Computed values

Within r2SCAN+rVV10, orthorhombic HgIn2Se3 (Pmma, no. 51) is found to have a hydrogenic donor binding energy of 17.2 meV, an aB* of a hydrogen-like donor of 23.9 Å and a static relative permittivity εr screening a point charge of 17.3.
Ag2AlBSe4 (I-4) was studied in r2SCAN+rVV10, where its hydrogenic donor binding energy equals 25.9 meV, its aB* of a hydrogen-like donor equals 29.8 Å and its static relative permittivity εr screening a point charge equals 9.4.
monoclinic CaSn3S4 (Cm, no. 8) was studied in r2SCAN+rVV10, where its hydrogenic donor binding energy equals 2.4 meV, its aB* of a hydrogen-like donor equals 72.4 Å and its static relative permittivity εr screening a point charge equals 41.5.
monoclinic Na3BN2 (P21/c, no. 14) was studied in r2SCAN, where its hydrogenic donor binding energy equals 170.0 meV, its aB* of a hydrogen-like donor equals 6.2 Å and its static relative permittivity εr screening a point charge equals 7.2.
Within r2SCAN+rVV10, hexagonal cesium magnesium triiodide (P63/mmc, no. 194) is found to have a hydrogenic donor binding energy of 167.7 meV, an aB* of a hydrogen-like donor of 6.0 Å and a static relative permittivity εr screening a point charge of 8.2.
Within r2SCAN+rVV10, rhombohedral KSbTe2 (R-3m, no. 166) is found to have a hydrogenic donor binding energy of 3.0 meV, an aB* of a hydrogen-like donor of 69.5 Å and a static relative permittivity εr screening a point charge of 37.5.
Within r2SCAN+rVV10, tetragonal ordered Cd0.8Zn0.2Te (I-4, no. 82) is found to have a hydrogenic donor binding energy of 12.1 meV, an aB* of a hydrogen-like donor of 56.5 Å and a static relative permittivity εr screening a point charge of 10.5.
monoclinic SiTeS (P21/c, no. 14) was studied in r2SCAN+rVV10, where its hydrogenic donor binding energy equals 170.7 meV, its aB* of a hydrogen-like donor equals 5.6 Å and its static relative permittivity εr screening a point charge equals 7.5.
orthorhombic ordered Mg0.75Cd0.25S (Pmn21, no. 31) was studied in r2SCAN, where its hydrogenic donor binding energy equals 91.7 meV, its aB* of a hydrogen-like donor equals 11.5 Å and its static relative permittivity εr screening a point charge equals 6.9.
Within r2SCAN, monoclinic SrSnGeO5 (C2/c, no. 15) is found to have a hydrogenic donor binding energy of 54.0 meV, an aB* of a hydrogen-like donor of 12.2 Å and a static relative permittivity εr screening a point charge of 11.1.
triclinic Ca3Ga3N5 (P-1, no. 2) was studied in r2SCAN, where its hydrogenic donor binding energy equals 13.1 meV, its aB* of a hydrogen-like donor equals 30.8 Å and its static relative permittivity εr screening a point charge equals 17.8.
pyrite-type zinc diselenide was studied in LDA, where its hydrogenic donor binding energy equals 10.0 meV, its aB* of a hydrogen-like donor equals 30.1 Å and its static relative permittivity εr screening a point charge equals 23.5.